When NiGaF5 (Immm, No. 71) (constrained to the ZnGaF5 lattice) is calculated with PBEsol+U, the net magnetization is 0.29 Bohr magnetons per atom.

We ran DFT-r2SCAN on Sr2Fe2O5 (Pbcm) (+1.6% uniaxial strain along [010]) and found that its net magnetization is 1.08 Bohr magnetons per atom.

When V2Mn3Al (Cmmm, No. 65) is calculated with DFT-r2SCAN (remark: doubtful), the net magnetization is 0.67 Bohr magnetons per atom.

When cobalt (Fm-3m, No. 225) (uniaxially strained by -3% along [001]) is calculated with PBEsol+SOC, the net magnetization is 1.62 Bohr magnetons per atom. In the lab, unstrained Co (fcc, Fm-3m) shows a saturation moment per atom of 1.751 μB (extrapolated from measurements above the hcp-fcc transformation).

When L12 Ni3In ([110], [001] shear strain component = +1.8%) is calculated with PBEsol+SOC, the net magnetization is 0.18 Bohr magnetons per atom.

We ran DFT-r2SCAN on Co3Pt5 (P4/mmm, No. 123) and found that its net magnetization is 1.00 Bohr magnetons per atom.

When Mn3Fe3PtCo (P4mm, No. 99) is calculated with WC, the net magnetization is 2.42 Bohr magnetons per atom.

When Eu2Zn7Al (P-4m2, No. 115) (uniaxially strained by +2% along [110]) is calculated with DFT-PBEsol, the net magnetization is 1.39 Bohr magnetons per atom.

We ran r2SCAN+rVV10 on manganese aluminum boride MAB phase (under biaxial strain of +1.2% in the (001) plane) and found that its net magnetization is 0.20 Bohr magnetons per atom.

When YFeCd5 (P4/mmm, No. 123) (under biaxial strain of -1.6% in the (110) plane) is calculated with DFT-r2SCAN (remark: not the ground state), the net magnetization is 0.00 Bohr magnetons per atom.

When H4CoO2F2 (C2/m, No. 12) is calculated with PBE0-1/3, the net magnetization is 0.33 Bohr magnetons per atom.

When Fe2CoPd3 (P2/m, No. 10) is calculated with optPBE-vdW, the net magnetization is 1.47 Bohr magnetons per atom.

We ran DFT-PBEsol on MnCoPd2 (C2/m, No. 12) and found that its net magnetization is 1.52 Bohr magnetons per atom.

When Rh8Fe (I4/mmm, No. 139) is calculated with r2SCAN-L, the net magnetization is 0.20 Bohr magnetons per atom.

We ran sX-LDA on H2Mn2O3 (P-3m1, No. 164) (remark: not the ground state) and found that its net magnetization is 1.43 Bohr magnetons per atom.

We ran DFT-HSE06 on Ru3Ge (Fm-3m, No. 225) and found that its net magnetization is 0.98 Bohr magnetons per atom.

We ran mTASK on TiZnAu (I4mm) and found that its net magnetization is 0.47 Bohr magnetons per atom.

We ran DFT-HSE06 on CrPt3As2 (Ibam, No. 72) (remark: not the ground state) and found that its net magnetization is 0.53 Bohr magnetons per atom.

When C6H14CuN4O12 (P-1, No. 2) is calculated with r2SCAN+D3(BJ), the net magnetization is 0.03 Bohr magnetons per atom.

We ran r2SCAN+rVV10 on VTi4S6Se4 (P3m1, No. 156) (constrained to the VSn4S6Se4 lattice) and found that its net magnetization is 0.07 Bohr magnetons per atom.

When Fe2CoPd3Ni2 (R3m, No. 160) is calculated with DFT-PBEsol, the net magnetization is 1.19 Bohr magnetons per atom.

We ran DFT-r2SCAN on Rb2CrCl2Br2 (I4/mmm) (on the lattice of Rb2MgCl2Br2) and found that its net magnetization is 0.57 Bohr magnetons per atom.

We ran LDA+U on MnC18N5H16O4 (P-1, No. 2) and found that its net magnetization is 0.09 Bohr magnetons per atom.

When MnFeCoNi9 (P4mm, No. 99) is calculated with DFT-PBEsol, the net magnetization is 1.12 Bohr magnetons per atom.